Computed values

Calculations on gaseous TiCp2 (name: bis(cyclopentadienyl)titanium) with ωB97M-V//ωB97X-D3(BJ) yield a Ti 3d contribution to the orbital from which the electron is removed in vertical ionisation of 84 %, a Ti 4s contribution to the orbital from which the electron is removed in vertical ionisation of 10 % and a root-mean-square radius of the orbital emptied on vertical ionisation of 1.3 angstrom.
Calculations on gaseous TiCpF (name: (cyclopentadienyl)fluorotitanium) with ωB97M-V//ωB97X-D3(BJ) yield a Ti 3d contribution to the orbital from which the electron is removed in vertical ionisation of 64 %, a Ti 4s contribution to the orbital from which the electron is removed in vertical ionisation of 29 % and a root-mean-square radius of the orbital emptied on vertical ionisation of 1.4 angstrom.
Calculations on gaseous TiFCl (name: chlorofluorotitanium) with ωB97M-V//ωB97X-D3(BJ) yield a Ti 3d contribution to the orbital from which the electron is removed in vertical ionisation of 53 %, a Ti 4s contribution to the orbital from which the electron is removed in vertical ionisation of 39 %, a proportion of the orbital losing an electron on vertical ionization that is not described by the free atoms' occupied shells of 4 % and a root-mean-square radius of the orbital emptied on vertical ionisation of 1.5 angstrom.
With ωB97M-V//ωB97X-D3(BJ), we obtain for gaseous TiCpBr2 (name: dibromo(cyclopentadienyl)titanium) a Ti 3d contribution to the orbital from which the electron is removed in vertical ionisation of 85 %, a Ti 4s contribution to the orbital from which the electron is removed in vertical ionisation of 6 %, a proportion of the orbital losing an electron on vertical ionization that is not described by the free atoms' occupied shells of 5 % and a root-mean-square radius of the orbital emptied on vertical ionisation of 1.2 angstrom.